{"compound": "LiAgZnGeO4", "space_group": "Pc, no. 7", "method": "an optimally tuned hybrid (PBE-based)", "tuned amount of Fock exchange in the short range [%]": 42.3, "mean-square spread of the Wannier orbital chosen for optimal tuning [Å²]": 0.76}
{"compound": "ordered In1.5Al0.5S3", "space_group": "R3, no. 146", "method": "an optimally tuned hybrid (PBE-based)", "tuned amount of Fock exchange in the short range [%]": 23.4, "mean-square spread of the Wannier orbital chosen for optimal tuning [Å²]": 2.52}
{"compound": "Ca2As2O7", "space_group": "P41212, no. 92", "method": "an optimally tuned hybrid (PBE-based)", "tuned amount of Fock exchange in the short range [%]": 31.0, "mean-square spread of the Wannier orbital chosen for optimal tuning [Å²]": 0.93}
{"compound": "β-SeO2", "space_group": "Pmc21", "method": "an optimally tuned hybrid (PBE-based)", "tuned amount of Fock exchange in the short range [%]": 24.6, "mean-square spread of the Wannier orbital chosen for optimal tuning [Å²]": 1.12}
{"compound": "Na2ZnH2Te", "space_group": "Pnma, no. 62", "method": "an optimally tuned hybrid (PBE-based)", "tuned amount of Fock exchange in the short range [%]": 42.4, "mean-square spread of the Wannier orbital chosen for optimal tuning [Å²]": 3.00}
{"compound": "delafossite AgRhO2", "space_group": "R-3m, no. 166", "method": "an optimally tuned hybrid (PBE-based)", "tuned amount of Fock exchange in the short range [%]": 14.6, "mean-square spread of the Wannier orbital chosen for optimal tuning [Å²]": 1.02}
{"compound": "SrPdSnSe2S2", "space_group": "P4/nbm, no. 125", "method": "an optimally tuned hybrid (PBE-based)", "tuned amount of Fock exchange in the short range [%]": 30.0, "mean-square spread of the Wannier orbital chosen for optimal tuning [Å²]": 2.36}
{"compound": "alpha-AgAlO2", "method": "an optimally tuned hybrid (PBE-based)", "tuned amount of Fock exchange in the short range [%]": 31.4, "mean-square spread of the Wannier orbital chosen for optimal tuning [Å²]": 1.00}